Simulation summary

SnBa$_{4}$Br$_{10}$ (I4/m) | r2SCAN | average electron effective mass: 1.43 m_0